We ran AM05 on Ag3As in P63/mmc and found that its density of states within about 0.2 eV of the Fermi level is 0.228 states/eV per atom.
We ran GGA-PBEsol on GaAlB₂N₄ in Cm, no. 8 (-3% biaxial strain in the (100) plane, other dimensions held) and found that its hole mass (harmonic mean over directions) is 0.756 m_e, its energy relative to the unstrained cell is 33.18 meV/atom and its mean in-plane stress, positive in tension is -22.48 GPa.
We ran GGA-PBEsol on Ga₂NAs in P4̄m2, no. 115 and found that its volume is 16 Å³/atom.
When LuAlTa₂O₈ in P2, no. 3 is calculated with GGA-PBE (remark: doubtful: it includes the strain energy of another functional's geometry), the energy of formation is -3.1 eV/atom.
We ran GGA-PBE on cadmium diarsenide in Pna2₁, no. 33 (remark: without LO-TO splitting) and found that its top optical phonon is 251 cm-1.
When In₂AlGaSe₆ in P1, no. 1 is calculated with MACE-MPA-0 (machine-learned potential), the bulk modulus is 23 GPa.
When K₅CuSb₂ in R3̄m, no. 166 is calculated with GGA-PBEsol, the lattice constant a is 5.890 Å, the lattice constant c is 27.85 Å, the density is 2.992 g/cm³, the mean distance to the nearest neighbour is 3.135 Å, the shortest distance from Cu to its first shell of neighbours is 2.469 Å and the longest distance from Cu to its first shell of neighbours is 2.469 Å.
We ran r²SCAN on barium dicarbide in R3̄m, no. 166 and found that its theoretical smallest direct gap is 2.555 eV.
We ran vdW-DF-cx on CoPd₂Ni₃ in Amm2, no. 38 and found that its density of states within about 0.2 eV of the Fermi level is 1.400 states/eV per atom, its spin polarisation near the Fermi level is -76.59 % and its largest spin moment on one atom is 1.860 μB.
We ran GGA-PBEsol on GeSi₃ in Fmm2, no. 42 (on the lattice of SnSi3) and found that its mean distance to the nearest neighbour is 2.454 Å and its mean distance from the Ge site to its 4 nearest neighbours is 2.506 Å.
We ran SevenNet-l3i5 (machine-learned potential) on AuGaAl in F4̄3m, no. 216 (on the lattice of CuGaAl) and found that its longitudinal speed of sound in a polycrystal is 4.530 km/s, its transverse speed of sound in a polycrystal is 1.249 km/s and its elastic Debye temperature is 167.5 K.
We ran GGA-PBEsol on LiBaBi in P6̄m2, no. 187 and found that its shear modulus (Hill average) is 19.84 GPa, its Young's modulus (Hill average) is 48.38 GPa, its elastic constant C11 is 62.06 GPa, its elastic constant C12 is 16.29 GPa and its elastic constant C13 is 11.04 GPa.
We ran r²SCAN on Mg4SSe3 in P-6m2 and found that its static permittivity is 17.
When Sn3Ge2Si in Cm (-3.6% uniaxial strain along [100]) is calculated with PET-MAD-S 1.6 (machine-learned potential), the energy relative to the unstrained cell is 9.699 meV/atom and the uniaxial stress, positive in tension is -3.087 GPa.
We ran r²SCAN on BaSrNb₂O₆ in Fm3̄m, no. 225 (+1.5% biaxial strain in the (001) plane) and found that its density of states within about 0.2 eV of the Fermi level is 0.262 states/eV per atom, its energy relative to the unstrained cell is 6.960 meV/atom and its mean in-plane stress, positive in tension is 5.424 GPa.
We ran RPBE on simple cubic elemental antimony and found that its density of states within about 0.2 eV of the Fermi level is 0.503 states/eV per atom and its mean Fermi velocity is 15.55 10⁵ m/s.